Calculated properties

Q: What does RPBE give for Zn at the (114)[1-10] Σ9 STGB of fcc Cu (solute coverage of 0.92 nm⁻²) (remark: the same calculation in r2SCAN missed its lab check; a lower structure may exist)?
A: The solute segregation energy from its most stable site in bulk Cu to the most favourable segregation site (negative for exothermic segregation) is -0.08 eV.

Task: estimate the DFT-PBEsol result for S diffusion along the coincidence interface of Cu(111) with C-terminated 3C-SiC(-1-1-1) (periodic interface cell with 13:9 surface cells, 13.9° between the lattices, SiC strain -1.4% × -1.4%) (remark: the same calculation in r2SCAN missed its lab check; an idealized interface).
Answer: E_seg relative to the most stable bulk Cu site (negative = bound) -0.97 eV